Calculated properties

| Formula | Symmetry | Functional | Result |
|---|---|---|---|
| Zn7Mg6 | R-3m, No. 166 | r2SCAN meta-GGA | mean atoms-in-molecules (AIM) basin volume for Mg 8.2 Å³; mean atoms-in-molecules (AIM) basin volume for Zn 23.0 Å³ |
| Ti8MgS16 | P-3m1, No. 164 | r2SCAN+rVV10 | mean atoms-in-molecules (AIM) basin volume for Mg 5.5 Å³; mean atoms-in-molecules (AIM) basin volume for Ti 8.8 Å³; mean atoms-in-molecules (AIM) basin volume for S 25.1 Å³ |
| C6H6CrN4S2 | P2_12_12_1, No. 19 | r2SCAN+rVV10 | mean atoms-in-molecules (AIM) basin volume for Cr 10.5 Å³; mean atoms-in-molecules (AIM) basin volume for C 10.2 Å³; mean atoms-in-molecules (AIM) basin volume for N 19.0 Å³; mean atoms-in-molecules (AIM) basin volume for H 6.0 Å³; mean atoms-in-molecules (AIM) basin volume for S 29.4 Å³ |
| MgIr2Sn | Fm-3m | r2SCAN meta-GGA | mean atoms-in-molecules (AIM) basin volume for Mg 4.8 Å³; mean atoms-in-molecules (AIM) basin volume for Ir 21.8 Å³; mean atoms-in-molecules (AIM) basin volume for Sn 14.3 Å³ |